First-principles data

β-Al0.25In0.25Ga1.5O3/β-(Al0.25Ga0.75)2O3 heterojunction, pseudomorphic on β-(Al0.25Ga0.75)2O3(001) / a dielectric-dependent hybrid+SOC / conduction-band edge of β-(Al0.25Ga0.75)2O3 above that of β-Al0.25In0.25Ga1.5O3 0.396 eV / calculated E_g(β-Al0.25In0.25Ga1.5O3) 5.11 eV / calculated E_g(β-(Al0.25Ga0.75)2O3) 5.55 eV
Au(111) (Fm-3m) deposited on SrAu2O4(110) (I41/a) / r²SCAN+rVV10 (remark: this method failed a lab check: work of separation) / work of separation (WoS) 1.21 J m-2
Y2BiO2(001) (I4/mmm) deposited on BaO(100) (Fm-3m) / r²SCAN+rVV10 (remark: this method failed a lab check: work of separation) / work of separation (WoS) 1.30 J m-2
LuIr2(111) (Fd-3m) deposited on WSe2(0001) (P63/mmc) / r²SCAN+rVV10 / shortest nearest-neighbour distance across the interface 2.53 Å / dipole potential step across the interface -0.418 eV
LaMgGa (P-62m, #189) / r²SCAN / net magnetic moment μ 0.0 μB per atom
Fm-3m Al(110) on P63/mmc BaAgP(10-12), fit 3 / r²SCAN+rVV10 (remark: this method failed a lab check: work of separation) / work of separation (WoS) 1.22 J m-2
P21/c Ba2Bi2O5(100) on Pmc21 AlGaN2(110) [wurtzite (10-10)] / r²SCAN+rVV10 with HSE06 band edges / valence-band edge of Ba2Bi2O5 above that of AlGaN2 0.169 eV / conduction-band edge of Ba2Bi2O5 above that of AlGaN2 -1.49 eV
F-43m InP(110) on Pm-3m Ca3PN(110) / r²SCAN+rVV10 / work of separation (WoS) 0.877 J m-2 / shortest nearest-neighbour distance across the interface 2.19 Å / dipole potential step across the interface 2.54 eV
BaHfN2(001) (P4/nmm)/HgCdTe2(001) (P-4m2) [zincblende (100)] interface / r²SCAN+rVV10 with HSE06 band edges / valence-band edge of BaHfN2 above that of HgCdTe2 0.964 eV / conduction-band edge of BaHfN2 above that of HgCdTe2 2.67 eV
MgI2(0001) (P-3m1) deposited on BaSnO3(100) (Pm-3m) / r²SCAN+rVV10 / work of separation (WoS) 0.309 J m-2 / shortest nearest-neighbour distance across the interface 3.36 Å / dipole potential step across the interface -0.431 eV
NbN(100) (Fm-3m) deposited on Sc2O2S(0001) (P63/mmc) / r²SCAN+rVV10 (remark: this method failed a lab check: work of separation) / work of separation (WoS) 1.67 J m-2
Fm-3m YN(100) on I4/mmm Ca2ZnN2(001) / r²SCAN+rVV10 / work of separation (WoS) 2.40 J m-2 / shortest nearest-neighbour distance across the interface 2.36 Å / dipole potential step across the interface 1.90 eV